| Crystal | Space group | Case | Method | Remark | Result |
|---|---|---|---|---|---|
| orthorhombic NpPt(010) slab | Cmcm | 5.1 Å thick film | r2SCAN | doubtful: the cells may be in different spin or electronic states, so their differences needn't come from the stated change | work function 3.03 eV |
| tetragonal HfZr3VN5(110) slab | I4mm | 6.7 Å thick film | PBEsol | not the ground state | density of states within about 0.2 eV of the Fermi level 0.420 states/eV per atom; spin polarisation near the Fermi level -1.41 %; largest spin moment on one atom 0.958 μB |
| orthorhombic Ti2Pd3 | Cmcm | - | HSE06 | doubtful: it includes the strain energy of another functional's geometry | formation energy -0.73 eV/atom |
| Bi2Sb2Se3Te3 | C2/m | neutral Se interstitial, 30-atom cell, from the pure elements | optB88-vdW | doubtful: it includes the strain energy of another functional's geometry | formation energy 1.51 eV |
| rhombohedral Sr2NiCu | R3m | neutral vacancy on the Sr sublattice (site 2 of 2), 28-atom cell, μi = μi(pure element) | HSE06 | doubtful: it includes the strain energy of another functional's geometry | formation energy 1.95 eV |
| orthorhombic Ca2CdAsBi(110) slab | Cmc2_1 | 8.6 Å thick film | N12 | - | electron affinity 2.49 eV |
| tetragonal Mn2In3 | P4/m | - | PET-OMat-S (machine-learned potential) | not the ground state | formation energy 0.22 eV/atom |
| Ru5Co | P-3m1 | - | PBEsol | - | lattice constant a 2.672 Å; lattice constant c 25.01 Å |
| orthorhombic Cd2SiO4 | Fddd | neutral antisite Cd on the Si sublattice, 28-atom host supercell | rMS-RPBEl | - | net spin moment of the cell 2 μB; largest spin moment on one atom 0.288 μB |
| trigonal CsCu3S2 | P-3m1 | As-for-S substitution, on 1 of 12 sublattice sites | PBEsol | doubtful: the moment doesn't fit the electron count, so bands are partly filled on this k-mesh | net spin moment of the cell 0.555 μB; largest spin moment on one atom 0.074 μB |
| monoclinic Cd5SSe2Te2 | Cm | - | r²SCAN+D4 | - | calculated smallest direct gap 0.917 eV |
| WMo3Se2Te6 | Cm | neutral Se-on-Te antisite (site 1 of 6), 24-atom cell, from the pure elements | r²SCAN+rVV10 | - | formation energy -0.63 eV |
| Rh6Zn5B | Immm | (001) surface, 18.4 Å film | r2SCAN | - | work function 4.71 eV |
| hexagonal TaCrB4 | P6/mmm | - | SevenNet-0 (machine-learned potential) | - | volume 8.4 Å³/atom |
| Ni2In3 | P-3m1 | - | WC | - | density of states within about 0.4 eV of the Fermi level 0.349 states/eV per atom |
| Nb6WPd | I4/mmm | (100) surface, 6.9 Å film | HSE12 | - | density of states within about 0.2 eV of the Fermi level 0.858 states/eV per atom |
| orthorhombic CuPSe | Pnma | - | r2SCAN | - | density of states within about 0.4 eV of the Fermi level 0.187 states/eV per atom |
| tetragonal V4W3Cr(110) slab | P4/mmm | 10.7 Å thick film | r2SCAN | - | mean distance to the nearest neighbour 2.546 Å; distance between the film's outermost nuclei 8.622 Å; shortest distance between two atoms 2.406 Å |
| In2TeS | - | sheet | HSE12 | - | calculated widest gap near the Fermi level 1.943 eV; calculated gap between filled and empty levels 1.943 eV |
| monoclinic Hg2PCl2 | C2/m | Pb-for-P substitution, on 1 of 6 sublattice sites | r2SCAN | - | lattice constant a 9.389 Å; lattice constant b 7.950 Å; lattice constant c 7.737 Å; mean distance from the doped site to its 4 nearest neighbours 2.727 Å; change in volume per atom 7.238 % |
| rhombohedral Ag8Cu(0001) slab | R-3 | 6.9 Å thick film | HISS | doubtful | work function 4.40 eV |
| rhombohedral Mg2Ga3AlO8 | R3m | neutral antisite Mg on the Ga sublattice, 28-atom cell, μi = μi(pure element) | HSE06 | doubtful: it includes the strain energy of another functional's geometry | formation energy 1.22 eV |
| orthorhombic Nb6Mo5Mn | Immm | neutral H interstitial, 24-atom cell, μi = μi(pure element) | BEEF-vdW | doubtful: it includes the strain energy of another functional's geometry | formation energy 0.13 eV |
| LiAs | P21/c | neutral As vacancy (site 1 of 2), 32-atom cell | PBEsol | - | mean outward shift of the defect site's first shell of neighbours -0.035 Å; largest shift of a host atom 0.540 Å |